When rhombohedral Bi3SbTe6 (R3m) (+1% biaxial strain in the (0001) plane) is calculated with GFN1-xTB (tight binding), the strain energy is 1.069 meV per atom and the mean in-plane stress σ∥ (positive = tensile) is 0.570 GPa. We ran DFT-PBE on trigonal ZnCdTe2 (P3m1) (-2.4% biaxial strain in the (0001) plane) and found that its strain energy is 9.293 meV per atom and its mean in-plane stress σ∥ (positive = tensile) is -1.938 GPa. We ran DFT-PBEsol on CdZnSnGeO6 (R3) (+5.4% shear strain between [0001] and [1-100]) and found that its strain energy is 2.769 meV per atom and its τ is 1.413 GPa. When monoclinic CoFe6 (C2/m) (-1.5% uniaxial strain along [001], other dimensions held) is calculated with MEAM (force field), the strain energy is 2.957 meV per atom and the uniaxial stress (+ tensile, − compressive) is -5.543 GPa. When Cd2AsI (P3m1) (+4.5% shear strain between [0001] and [1-100]) is calculated with revPBE+D3, the strain energy is -0.097 meV per atom and the τ is -0.049 GPa. We ran PET-OMAD-S (machine-learned potential) on LuGa2AlO6 (Cm) (+1.5% biaxial strain in the (001) plane) and found that its strain energy is 4.717 meV per atom and its mean in-plane stress σ∥ (positive = tensile) is 3.984 GPa. When wurtzite InN (P63mc) (-0.75% uniaxial strain along [1-100]) is calculated with LAK, the strain energy is 0.489 meV per atom and the uniaxial stress (+ tensile, − compressive) is -1.179 GPa. When TlTi5S8 (C2/m) (+1.2% biaxial strain in the (001) plane) is calculated with PET-OMAD-S (machine-learned potential), the strain energy is 1.830 meV per atom and the mean in-plane stress σ∥ (positive = tensile) is 1.340 GPa. We ran PET-OMAD-S (machine-learned potential) on MgCdZn2Te4 (Cm) (-1.5% biaxial strain in the (001) plane) and found that its strain energy is 2.604 meV per atom and its mean in-plane stress σ∥ (positive = tensile) is -0.918 GPa. We ran DFT-r2SCAN on monoclinic Pb5Se3Te2 (C2/m) (-0.8% biaxial strain in the (0001) plane) and found that its strain energy is 0.916 meV per atom and its mean in-plane stress σ∥ (positive = tensile) is -0.566 GPa. We ran PET-OMat-S (machine-learned potential) on rhombohedral FeNi (R-3m) (+1% biaxial strain in the (0001) plane) and found that its strain energy is 2.322 meV per atom and its mean in-plane stress σ∥ (positive = tensile) is 3.243 GPa. We ran DFT (LDA) on trigonal Sn3Ge4C (P3m1) (-0.75% biaxial strain in the (10-10) plane) and found that its strain energy is 1.292 meV per atom and its mean in-plane stress σ∥ (positive = tensile) is -1.199 GPa. We ran PET-OMAD-S (machine-learned potential) on monoclinic MoWZr2N4 (Cm) (+1% biaxial strain in the (001) plane, other dimensions held) and found that its strain energy is 4.663 meV per atom and its mean in-plane stress σ∥ (positive = tensile) is 6.631 GPa. When monoclinic AlSc5N6 (C2/m) (+1.6% biaxial strain in the (001) plane, other dimensions held) is calculated with PET-OMAD-S (machine-learned potential), the strain energy is 8.099 meV per atom and the mean in-plane stress σ∥ (positive = tensile) is 7.276 GPa. When Ba2SnTiO6 (P4/mmm) (+0.5% biaxial strain in the (110) plane) is calculated with rigid-ion Morse (force field), the strain energy is 0.678 meV per atom and the mean in-plane stress σ∥ (positive = tensile) is 1.606 GPa. When orthorhombic Ta3CN2 (Amm2) (+1% biaxial strain in the (010) plane) is calculated with DFT-PBE, the strain energy is 4.289 meV per atom and the mean in-plane stress σ∥ (positive = tensile) is 5.789 GPa. When a 2D slab of PtS2 (+2.4% biaxial strain in its plane) is calculated with GFN1-xTB (tight binding), the strain energy is 10.16 meV per atom and the avg. in-plane σ2D (tension > 0) is 1.760 N/m. We ran SevenNet-0+D3(BJ) (machine-learned potential) on orthorhombic Ti2ZrPb3O9 (Pmm2) (-1% biaxial strain in the (001) plane) and found that its strain energy is 1.142 meV per atom and its mean in-plane stress σ∥ (positive = tensile) is -1.360 GPa. When orthorhombic SnGeO4 (Pnc2) (-1.5% biaxial strain in the (001) plane) is calculated with DFT-PBEsol, the strain energy is 5.857 meV per atom and the mean in-plane stress σ∥ (positive = tensile) is -5.589 GPa. We ran DFT-PBEsol on wurtzite AlN (P63mc) (+0.75% uniaxial strain along [11-20]) and found that its strain energy is 0.550 meV per atom and its uniaxial stress (+ tensile, − compressive) is 2.332 GPa. We ran Buckingham (force field) on cubic TiO2 (Fd-3m) (+2.4% biaxial strain in the (001) plane, other dimensions held) and found that its strain energy is 14.19 meV per atom and its mean in-plane stress σ∥ (positive = tensile) is 3.542 GPa. We ran MACE-MPA-0 (machine-learned potential) on a sheet of MoSSe (-1% biaxial strain in its plane) and found that its strain energy is 3.183 meV per atom and its avg. in-plane σ2D (tension > 0) is -1.707 N/m. When hexagonal MoWS2Te2 (P-6m2) (+4.5% biaxial strain in the (0001) plane, other dimensions held) is calculated with PBE+D3(BJ), the strain energy is 50.40 meV per atom and the mean in-plane stress σ∥ (positive = tensile) is 8.174 GPa. We ran PET-OMat-S (machine-learned potential) on antiperovskite GaCr3N (+1% biaxial strain in the (001) plane) and found that its strain energy is 2.490 meV per atom and its mean in-plane stress σ∥ (positive = tensile) is 3.511 GPa.